Simulation summary

## polar orthorhombic (Pca21) ZrO2 with Sr on 3.12% of the cation sites and W on 3.12% of the cation sites, stress-free, one quasi-random Zr30SrWO64 cell, uniform polarization reversal through the tetragonal structure
DFT-LDA results
remark: not checked against measurements
ΔEsw (switching barrier): 30.0 meV per formula unit
energy of the polarization-reversed state with respect to the starting state, for a fixed dopant arrangement: -6.1 meV per formula unit
switched charge density along c divided by two (Ps): 55.6 μC/cm²

## amorphous In-Ga oxide (In:Ga = 1:1), O atom (bonded to 2 In and 1 Ga at 1.82 to 2.34 Å), defect-free, quenched sample 6
LAK on r²SCAN geometries results
remark: such values missed their lab check; a learned potential made the glass
¹⁷O QCC (C_Q): 3.43 MHz

## arsenic vacancy near the interface between Al2O3 and Ga-terminated GaAs(001), 4.7 Å deep in GaAs, measured from interface 1 (upper cation-terminated (001) face of GaAs against Al2O3), 4 Ga neighbours
hybrid DFT (HSE06) results
remark: one site in one model; one charge is only metastable; this method missed its lab check
vertical transition level relative to the valence band maximum of GaAs, q = +2 → +1: 0.49 eV
Franck-Condon shift in the final state of the +2 → +1 charge transition: 0.76 eV
ΔQ (+2/+1): 13.4 amu^½ Å

## orthorhombic HfSi2 (hafnium disilicide) (Cmcm), V_{Hf}-N_{i}
DFT (r2SCAN) results
remark: not checked against measurements
formation energy above that of the most favorable N site, at the Hf-rich extreme where the formation energy of a native defect falls to zero: 1.34 eV
formation energy above that of the most favorable N site, at the Si-rich extreme where the formation energy of a native defect falls to zero: 0.00 eV
E_f − E_f,min for N sites at mid-range chemical potentials: 0.00 eV

## monoclinic zirconium(IV) oxide, Ru_{Zr} center, charge -3, spin 1/2, about C1 symmetry, nucleus: Ru with 4 O at 1.98 to 2.13 Å and 2 Zr at 2.68 to 2.79 Å, part of the defect and with the most spin
hybrid DFT (HSE06) results
remark: transition-metal guests' couplings missed their lab check; this charge is never the stable one; the orbital term is left out, and may be large
smallest-magnitude principal value of the ¹⁰¹Ru hyperfine tensor: -1.44 MHz
A(¹⁰¹Ru) principal component of intermediate magnitude: 20.9 MHz
principal ¹⁰¹Ru hyperfine coupling constant (largest in magnitude): 109 MHz
core-polarisation contribution to the isotropic ¹⁰¹Ru hyperfine constant: 21.7 MHz

## bare Cu(111) surface, one impact of a neutral 25 eV Ne atom, θ = 0° from the surface normal, impact parameters b1 = 0.71 Å and b2 = 1.90 Å (both top-layer Cu), T_slab = 0 K, depth = 0 at the topmost host atom, negative above
r²SCAN molecular dynamics results
remark: the pseudopotentials make the closest collision's repulsion too low; one trajectory, not a mean
kinetic energy (KE) of the substrate atoms at a simulation time of 28.4 fs: 10.24 eV
kinetic energy (KE) of the substrate atoms at a simulation time of 36.7 fs: 10.62 eV
kinetic energy (KE) of the substrate atoms at a simulation time of 44.2 fs: 9.35 eV
kinetic energy (KE) of the substrate atoms at a simulation time of 51.3 fs: 9.04 eV
kinetic energy (KE) of the substrate atoms at a simulation time of 65 fs: 7.19 eV
kinetic energy (KE) of the substrate atoms at a simulation time of 71.9 fs: 6.49 eV

## amorphous Ga-Zn-O with Ga:Zn = 1:1, O atom (neighbours Ga at 1.81 Å (which has 5 O), Ga at 1.84 Å (4 O), Zn at 2.06 Å (4 O)), quenched structure 3, no defects
LAK ΔSCF on r²SCAN geometries results
remark: not checked against measurements; a learned potential made the glass
O 1s chemical shift in binding energy, referenced to the average of all O sites in the defect-free film: -0.49 eV

## GaAs(110) with one OH on each surface Ga atom and one H on each surface As atom, F atom (in F5W; bonded to W; F-W 1.87 Å) of the adsorbed product of the step O-H* + WF6 → O-WF5* + HF, surface concentration Γ = 0.74 nm⁻²
PBEsol ΔSCF on r²SCAN+rVV10 geometries results
remark: not checked against measurements; the surface is metastable, as it has a lower form; the product may have lower forms; less sure, as electrons probably drifted into a level that the hole pulls down
F 1s BE shift (reference: F attached to W in WF6 vapor): -3.66 eV

## amorphous In-Ga-O with In:Ga = 2:1, In atom (bonded to 5 O; to 6 O without the defect; 3.45 Å from the defect) at an O vacancy holding one H (charge -1; as H on metal; the missing O was bonded to 2 In and 1 Ga; nearest metals Ga at 1.8 Å, In at 2.0 Å, In at 2.4 Å, In at 3.4 Å and In at 3.5 Å)
DFT (r2SCAN) results
remark: not checked against measurements; a learned potential made the glass; it may ionize in a larger cell; metals trap two of the electrons, and in HSE06 such forms are almost never as stable as charge +1; includes a lasting rearrangement of the glass; without the cell's charged background, about 0.2 eV higher per unit of positive charge; with the core hole its sign may differ
initial-state In 1s core-level binding energy shift relative to the In average in the defect-free film: 0.16 eV
initial-state In 1s core-level binding energy shift relative to the same atom in the defect-free structure: 0.39 eV

## reaction cyclo[CCCHCHCH]* → CHCHCHCC* on Hf/N-terminated HfN(100)
optB88-vdW//rev-vdW-DF2 results
remark: the same calculation in rev-vdW-DF2 missed its lab check; the saddle has no imaginary mode on a rigid slab; the barrier may be too low, as DFT didn't follow the whole path
intrinsic activation energy of the surface step, from the adsorbed reactant: 1.13 eV

## Ga_Mg-doped MgZnO2 (Pmc2_1, 3.12% of Mg sites, 6.6×10^20 cm^-3), ordered alloy, periodic dopants in charge state q = 0, undoped lattice parameters from r2SCAN, w/o SOC
TASK on r²SCAN geometries results
remark: not checked against measurements
change in VBM energy due to doping, with the host atom cores as reference: -0.014 eV
spectral weight retained by the valence band edge: 97 %
Ga contribution to the valence band maximum: 0.0 %
ΔE_CBM (doped minus undoped, host cores aligned): -0.150 eV
fraction of spectral weight preserved at the conduction band edge: 97 %
CBM weight on Ga: 3.0 %

## short-circuited Pt(001)/BaTiO3(001)/Pt(001) capacitor with a tetragonal P4mm film, 17 cation planes thick, ending in BaO, fcc Pt strained to fit the film, abrupt single-domain model, with La in place of all the outermost cations at its top interface, polarized away from the top interface, reached by spontaneous reversal from the opposite polarity, planes counted from the interface that the polarization points away from
r²SCAN+rVV10 results
remark: not checked against measurements
out-of-plane component of the cation–anion relative polar displacement for cation layer 7: 0.14 Å
out-of-plane component of the cation–anion relative polar displacement for cation layer 8: 0.15 Å
out-of-plane component of the cation–anion relative polar displacement for cation layer 9: 0.13 Å
out-of-plane component of the cation–anion relative polar displacement for cation layer 10: 0.15 Å
out-of-plane component of the cation–anion relative polar displacement for cation layer 11: 0.13 Å
out-of-plane component of the cation–anion relative polar displacement for cation layer 12: 0.15 Å

## hexagonal MoC (molybdenum monocarbide) (P-6m2), Cr_{i} center
RPBE on r²SCAN geometries results
remark: not checked against measurements
heat of solution of Cr from bulk chromium: 6.32 eV

## non-crystalline ZrSiO4, reaction Si-O + NH3 → Si-NH2 + H-O of one molecule with one Si-O bond, typical-bond average, N = 3
r²SCAN+rVV10 results
remark: barely checked against measurements; a learned potential made the glass; probably about 0.2 eV too low, to judge by coupled cluster on molecules; the search is unsure in glasses with a metal; includes the molecule's move from another atom, where it may react more easily; at some sites a higher saddle may lie on the way
activation energy relative to the molecule's lowest-energy state next to the bond: 2.76 eV

## vapor-phase ligand metathesis of NbH3Cl2 with AlH3 giving NbH4Cl and AlH2Cl
collision-limit rate theory on CCSD(T)//ωB97X-D3(BJ) results
remark: not checked against measurements; no saddle was found, and the real rate may be far lower; the pair may be trapped as a complex
log10 of an upper bound on the high-pressure-limit rate coefficient in cm³ molecule⁻¹ s⁻¹ at 100 °C: -15.8
log10 of an upper bound on the high-pressure-limit rate coefficient in cm³ molecule⁻¹ s⁻¹ at 200 °C: -14.1
log10 of an upper bound on the high-pressure-limit rate coefficient in cm³ molecule⁻¹ s⁻¹ at 300 °C: -13.0
log10 of an upper bound on the high-pressure-limit rate coefficient in cm³ molecule⁻¹ s⁻¹ at 400 °C: -12.3

## amorphous InGaZnO4 with 6.9 OH per nm², reaction O-H* + O-WCl4* → (O)2WCl3* + HCl (later ligand exchange; following O-H* + WCl5 → O-WCl4* + HCl; the grafted W is bonded to one O and one OH of the surface), 1.16 nm² cell
r²SCAN+rVV10 results
remark: charge probably enters the slab's conduction band, so it's sensitive to the k-mesh and method; may be largely strain; one patch of a glass that a learned potential made; other bonds change too; the initial surface has a lower form; the reference surface relaxed to a lower form; the starting fragment isn't quite the equation's
change in zero-point energy on reaction to the separated products: -0.12 eV

## the gas-phase ligand exchange Sn(CH3)3Cl + Al(CH3)3 → Sn(CH3)4 + Al(CH3)2Cl
transition-state theory with Eckart tunneling on PW6B95-D3(BJ)//ωB97X-D3(BJ) results
remark: not checked against measurements
log10 k at 100 °C (high-pressure limit, k in cm³ molecule⁻¹ s⁻¹): -16.8
log10 k at 200 °C (high-pressure limit, k in cm³ molecule⁻¹ s⁻¹): -16.5
log10 k at 300 °C (high-pressure limit, k in cm³ molecule⁻¹ s⁻¹): -16.2
log10 k at 400 °C (high-pressure limit, k in cm³ molecule⁻¹ s⁻¹): -16.0

## the reaction Ni(CO)4* → Ni(CO)3* + CO* on Ni-terminated δ-Ni2Si(100) (axes b < a < c) precovered with 13.4 Si per nm², 1.05 nm² cell
rev-vdW-DF2 results
remark: this method missed its lab check on clean surfaces' barriers
energy of the activated complex relative to the reactant in the gas phase: -0.63 eV

## α-cristobalite SiO2(101) at a hydroxyl coverage of 4.9 nm⁻² (one OH per silanol Si), reaction O-AlMe2* + H2O2 → O-AlMe(OOH)* + CH4 (co-reactant's ligand exchange; following O-H* + AlMe3 → O-AlMe2* + CH4; the grafted Al is bonded to one O and one OH of the surface), periodic cell with a 1.63 nm² cross section
HSE06-D3(BJ)//r²SCAN+rVV10 results
computed E_gap (thin slab, incl. surface states, before reaction): 5.93 eV
vacuum-aligned highest occupied eigenvalue of the initial slab: -7.30 eV
E_LUMO of the slab vs. vacuum (before the step): -1.37 eV
computed electronic gap of the thin slab model with its surface states in the TS structure: 6.57 eV
computed energy gap of the reacted thin slab including surface states once any gaseous product has left: 6.44 eV
position of the slab's highest filled level on the vacuum scale following the reaction and release of any volatile product: -8.41 eV

## wurtzite gallium mononitride (P6_3mc), F_{N}-As_{N}, charge +1, spin 1/2, about C1 symmetry, nucleus: Ga with 2 N at 1.92 Å and 1 As at 2.28 Å, with the most spin
DD-PBE0 on HSE06 geometries results
remark: this charge is never the stable one; the isotropic part lacks core polarization
⁶⁹Ga isotropic hyperfine coupling: 1266 MHz
dipolar hyperfine coupling T(⁶⁹Ga) (A∥ = A_iso + 2T): 83.8 MHz

## gaseous W(CO)4(NMe3), name: tetracarbonyl(trimethylamine)tungsten
ωB97X-D3(BJ) results
ZPE: 4.275 eV

## reaction MoOCl4(g) + 3 HCOOH(g) → Mo(s) + 3 CO2(g) + 4 HCl(g) + H2O(g)
r²SCAN+rVV10//rev-vdW-DF2 results
remark: this method missed its lab check, putting depositions too far uphill
electronic energy change of the reaction, ΔE: 0.90 eV
ΔrG at 200 °C, pi = 1 bar for every gas: -1.88 eV
ΔrG at 300 °C, pi = 1 bar for every gas: -2.38 eV
ΔrG at 400 °C, pi = 1 bar for every gas: -2.89 eV

## Al(CH3)F(ads) → Al(CH3)(ads) + F(ads) on RuAl(110) with mixed Al/Ru termination
RPBE//rev-vdW-DF2 results
remark: this method puts whole depositions too far uphill
reaction energy with each species adsorbed separately: 0.49 eV

## antimonselite (diantimony triselenide), F_{Se} center, Wyckoff position 4c, coordinated by 3 Sb at an average distance of 2.87 Å
r²SCAN+rVV10 with HSE06 band edges results
remark: this method missed its lab check
trap level Et − Ev (1+/1-): 1.05 eV
trap depth Ec − Et (1+/1-): 0.36 eV